First-principles data

We ran transition-state theory with Eckart tunneling on PW6B95-D3(BJ)//ωB97X-D3(BJ) on the abstraction WCl₅(g) + CH₃(g) → WCl₄(g) + CH₃Cl(g) (remark: not checked against measurements; strong spin-orbit coupling is left out) and found that its decadic logarithm of the reaction rate constant in cm³ per molecule per second at 100 °C in the high-pressure limit is -12.0, its decadic logarithm of the reaction rate constant in cm³ per molecule per second at 200 °C in the high-pressure limit is -12.0, its decadic logarithm of the reaction rate constant in cm³ per molecule per second at 300 °C in the high-pressure limit is -12.0 and its decadic logarithm of the reaction rate constant in cm³ per molecule per second at 400 °C in the high-pressure limit is -11.9. We ran ωB97M-V/C-PCM//B3LYP-D4 on Si–Ge bond cleavage in Si(GeH₃)(OH)₂-GeH₃ (SiGe cluster model) by HF with HCl in aqueous solution (microsolvated by 3 additional H2O, c(preassociated etchant) = 1 mol/L, competing associative path, not the lowest path found) (remark: this method missed its lab check; ωB97M-V's barriers for Ge and SiGe are far above those from measured etch rates) and found that its ΔG‡ at 25 °C (maximum rise in G from the reactants or any prior minimum) is 93.3 kJ mol⁻¹. We ran PBEsol + Boltzmann transport with a constant relaxation time on TiCu2P [I41/amd] (r2SCAN structure) (remark: the same calculation in r2SCAN missed its lab check on Hall coefficients for a constant mean free path; the mean Hall coefficient's sign depends on the scattering that is assumed) and found that its initial slope dρ_H/dB of the ordinary Hall resistivity for B ∥ a at 295 K (negative if electron-like) is 1.68 ×10⁻¹⁰ m³/C, its ordinary part of the weak-field Hall coefficient at 295 K for H//c (RH < 0 if electron-like) is -0.625 ×10⁻¹⁰ m³/C and its low-field ordinary Hall constant at 295 K, averaged over field directions (positive if hole-like) is 0.910 ×10⁻¹⁰ m³/C. We ran DFT (r2SCAN) on fluorine substituting for oxygen next to nitrogen substituting for oxygen in m-ZrO₂ (charge state 0, at two O sites coordinated by 3 Zr at 2.05–2.16 Å and 4 Zr at 2.15–2.27 Å, respectively) (remark: such values missed their lab check, which had only other elements) and found that its initial-state Zr 3d core-level binding-energy shift relative to the perfect crystal (single atom 1.8 Å from the defect center, lower value of the 2 inequivalent sites at that distance) is -0.17 eV, its initial-state chemical shift of the zirconium 3d binding energy, referenced to the perfect lattice, for the atom with the higher value of 2 distinct kinds lying 1.8 Å from the centre of the defect is -0.04 eV, its initial-state Zr 3d core-level shift ΔEB with respect to the perfect crystal for the atom at 2.8 Å from the defect centre is -0.16 eV, its initial-state Zr 3d core-level shift ΔEB with respect to the perfect crystal for the atom at 3.1 Å from the defect centre is -0.22 eV and its initial-state Zr 3d core-level shift ΔEB with respect to the perfect crystal for the atom at 3.3 Å from the defect centre is 0.14 eV. When the reaction Zr(NMe2)4 → Zr(NMe2)3* + NMe2* (Zr(NMe2)4 = tetrakis(dimethylamido)zirconium) at a full inhibitor layer of butanethiol (bound by BuSH → C4H9* + S* + ½ H2; 2.7 per nm²) on bare W(110) (1.48 nm² cell) is calculated with r²SCAN+rVV10 (remark: not checked against measurements; the inhibitors move aside, over an unknown barrier), the E(adsorbed products) − E(separated reactants) is -0.41 eV. When the band of the Si-Cl stretch of Cl bonded to Si (mixed with the antisymmetric Si-C stretch of C bonded to four Si; skeletal bend at C bonded to four Si; the higher in wavenumber of 2 such; one mode per cell) at the reacting site after the step SiH2Cl2(g) → SiH2Cl* + Cl* (at the two atoms of one dimer (bare Si and bare C)) on otherwise H-covered Si(001)-2×1 (2.4 nm² cell) is calculated with DFT (PBEsol) (remark: the product may have lower forms), the mean bond distance of the stretching bonds is 2.061 angstrom. When a MoSe₂ bilayer capped with a WSe₂ monolayer and stacked AbA CaC AcA from bottom to top (sites labeled bottom to top, uppercase for anions and lowercase for cations, strained to the same lattice parameter) is calculated with DFT (LDA) (remark: not checked against measurements), the E_VBM − E_vac (top side) is -5.156 eV and the conduction band minimum relative to the top vacuum level is -4.194 eV. We ran DD-PBE0 on HSE06 geometries on fluorine substituting for oxygen in ferroelectric orthorhombic HfO₂ (charge 0, spin 1/2, on the O site with 3 Hf at a mean 2.10 Å, about C1 symmetry, nucleus: F with 3 Hf at 2.19 to 2.28 Å and 1 O at 2.49 Å, part of the defect, 2.19 Å from the atom with the most spin) (remark: this charge is never the stable one; the electron may be partly the host's own) and found that its a_iso(¹⁹F) is -3.92 MHz, its ¹⁹F dipolar hyperfine coupling T (A∥ = A_iso + 2T) is 3.25 MHz and its net spin within the atom's Voronoi cell is 0.008 electrons.